Simulation summary

compound & space group & case & functional & remark & result \\
\hline
tetragonal ZrTa$_{2}$Fe$_{3}$ & P4/mmm & ε$_{biax}$ = +2.4% in the (001) plane, all other strains zero & PBEsol+DMFT & - & max. long-lived d moment (PM state) 0.725 μB; instantaneous d-shell moment (maximum over sites) 1.834 μB; quasiparticle mass renormalization 1.984 \\
rhombohedral Fe$_{3}$Cu$_{2}$ & R$\bar{3}$m & - & PBEsol+DMFT & not the ground state & max. long-lived d moment (PM state) 1.007 μB; instantaneous d-shell moment (maximum over sites) 2.066 μB; quasiparticle mass renormalization 2.152 \\
trigonal Nb$_{2}$MoS$_{2}$Se$_{4}$ & P3m1 & uniaxially strained by -1.2% along [11$\bar{2}$0] & PBEsol+DMFT & - & max. long-lived d moment (PM state) 0.251 μB; instantaneous d-shell moment (maximum over sites) 1.751 μB; quasiparticle mass renormalization 1.160 \\
MnNi3Co3Pt & P4mm & - & PBEsol+DMFT & - & max. long-lived d moment (PM state) 3.434 μB; instantaneous d-shell moment (maximum over sites) 3.627 μB \\
orthorhombic Mg$_{2}$Co$_{2}$Ga & Immm & - & PBEsol+DMFT & - & max. long-lived d moment (PM state) 0.378 μB; instantaneous d-shell moment (maximum over sites) 1.378 μB; quasiparticle mass renormalization 1.809 \\
trigonal Ni$_{2}$PdIn$_{2}$ & P3m1 & with the lattice vectors of Ni$_{2}$CuIn$_{2}$ & PBEsol+DMFT & - & max. long-lived d moment (PM state) 0.098 μB; instantaneous d-shell moment (maximum over sites) 0.986 μB; quasiparticle mass renormalization 1.323 \\
rhombohedral LaCuO$_{3}$ & R$\bar{3}$c & ε = -3% along [0001], all other strain components zero & PBEsol+DMFT & - & max. long-lived d moment (PM state) 0.107 μB; instantaneous d-shell moment (maximum over sites) 0.941 μB; quasiparticle mass renormalization 1.312 \\
Fe2CrCSn & P4/mmm & -2% biaxial strain in the (001) plane & PBEsol+DMFT & - & max. long-lived d moment (PM state) 0.861 μB; instantaneous d-shell moment (maximum over sites) 2.065 μB; quasiparticle mass renormalization 2.369 \\
tetragonal CrIrPd$_{6}$ & P4/mmm & - & PBEsol+DMFT & - & max. long-lived d moment (PM state) 4.212 μB; instantaneous d-shell moment (maximum over sites) 4.318 μB \\
MnRh5Cu2 & I4/mmm & +0.8% biaxial strain in the (100) plane & PBEsol+DMFT & - & max. long-lived d moment (PM state) 3.296 μB; instantaneous d-shell moment (maximum over sites) 3.558 μB \\
rhombohedral Fe$_{3}$Pb$_{2}$ & R$\bar{3}$m & - & PBEsol+DMFT & - & max. long-lived d moment (PM state) 1.804 μB; instantaneous d-shell moment (maximum over sites) 2.335 μB; quasiparticle mass renormalization 4.657 \\
tetragonal Hf$_{3}$Ru$_{2}$Fe & P4/mmm & under 12 GPa & PBEsol+DMFT & - & max. long-lived d moment (PM state) 0.244 μB; instantaneous d-shell moment (maximum over sites) 1.642 μB; quasiparticle mass renormalization 1.269 \\
V2Ir3Zn & P4/mmm & - & PBEsol+DMFT & - & max. long-lived d moment (PM state) 0.344 μB; instantaneous d-shell moment (maximum over sites) 1.837 μB; quasiparticle mass renormalization 1.268 \\
orthorhombic Co$_{6}$Zn$_{2}$CdSi$_{3}$ & Cmmm & - & PBEsol+DMFT & - & max. long-lived d moment (PM state) 0.164 μB; instantaneous d-shell moment (maximum over sites) 1.319 μB; quasiparticle mass renormalization 1.423 \\
tetragonal TiWMn & I4mm & - & PBEsol+DMFT & - & max. long-lived d moment (PM state) 0.090 μB; instantaneous d-shell moment (maximum over sites) 1.849 μB; quasiparticle mass renormalization 1.157 \\
V11Co & Immm & - & PBEsol+DMFT & - & max. long-lived d moment (PM state) 0.278 μB; instantaneous d-shell moment (maximum over sites) 1.909 μB; quasiparticle mass renormalization 1.313 \\
FePtPdCo & I-4m2 & - & PBEsol+DMFT & - & max. long-lived d moment (PM state) 2.719 μB; instantaneous d-shell moment (maximum over sites) 2.900 μB \\
orthorhombic MnGa$_{2}$BiO$_{8}$ & Cmmm & - & PBEsol+DMFT & - & max. long-lived d moment (PM state) 2.327 μB; instantaneous d-shell moment (maximum over sites) 2.734 μB \\
cubic HfCo$_{2}$Ga & Pm$\bar{3}$m & - & PBEsol+DMFT & - & max. long-lived d moment (PM state) 0.327 μB; instantaneous d-shell moment (maximum over sites) 1.426 μB; quasiparticle mass renormalization 1.543 \\
rhombohedral MgPd$_{5}$ & R32 & - & PBEsol+DMFT & - & max. long-lived d moment (PM state) 0.064 μB; instantaneous d-shell moment (maximum over sites) 0.607 μB; quasiparticle mass renormalization 1.096 \\
VP & I41md & - & PBEsol+DMFT & - & max. long-lived d moment (PM state) 0.108 μB; instantaneous d-shell moment (maximum over sites) 1.833 μB; quasiparticle mass renormalization 1.200 \\
hexagonal Mo$_{3}$InO$_{9}$ & P6mm & uniaxially strained by +1.2% along [0001] & PBEsol+DMFT & - & max. long-lived d moment (PM state) 0.279 μB; instantaneous d-shell moment (maximum over sites) 1.574 μB; quasiparticle mass renormalization 1.386 \\
hexagonal Cr$_{4}$SiN$_{3}$ & P6$_{3}$/mmc & - & PBEsol+DMFT & not the ground state & max. long-lived d moment (PM state) 2.753 μB; instantaneous d-shell moment (maximum over sites) 3.020 μB \\
orthorhombic NbCo$_{6}$Ti$_{5}$ & Cmmm & under 8 GPa & PBEsol+DMFT & - & max. long-lived d moment (PM state) 0.510 μB; instantaneous d-shell moment (maximum over sites) 1.762 μB; quasiparticle mass renormalization 1.676 \\
LaFeC2 & Cc & - & PBEsol+DMFT & - & max. long-lived d moment (PM state) 0.892 μB; instantaneous d-shell moment (maximum over sites) 1.939 μB; quasiparticle mass renormalization 2.082 \\
orthorhombic CaFeSn$_{2}$ & Cmcm & - & PBEsol+DMFT & - & max. long-lived d moment (PM state) 1.539 μB; instantaneous d-shell moment (maximum over sites) 2.105 μB; quasiparticle mass renormalization 3.133 \\
tetragonal VZnGa$_{2}$ & I$\bar{4}$m2 & uniaxially strained by +1.2% along [001] & PBEsol+DMFT & - & max. long-lived d moment (PM state) 0.474 μB; instantaneous d-shell moment (maximum over sites) 1.998 μB; quasiparticle mass renormalization 1.454 \\
monoclinic Rh$_{2}$Ni & C2/m & - & PBEsol+DMFT & - & max. long-lived d moment (PM state) 0.274 μB; instantaneous d-shell moment (maximum over sites) 1.302 μB; quasiparticle mass renormalization 1.549 \\
triclinic Mn$_{2}$Pt$_{3}$Ni$_{3}$ & P1 & - & PBEsol+DMFT & - & max. long-lived d moment (PM state) 3.418 μB; instantaneous d-shell moment (maximum over sites) 3.611 μB \\
L12 Fe$_{3}$Pt & - & - & PBEsol+DMFT & - & max. long-lived d moment (PM state) 2.010 μB; instantaneous d-shell moment (maximum over sites) 2.509 μB \\
orthorhombic BaAg$_{2}$MnS$_{4}$ & I222 & - & PBEsol+DMFT & - & max. long-lived d moment (PM state) 3.308 μB; instantaneous d-shell moment (maximum over sites) 3.534 μB \\
β1-Ni$_{3}$Si & - & - & PBEsol+DMFT & - & max. long-lived d moment (PM state) 0.074 μB; instantaneous d-shell moment (maximum over sites) 1.002 μB; quasiparticle mass renormalization 1.472 \\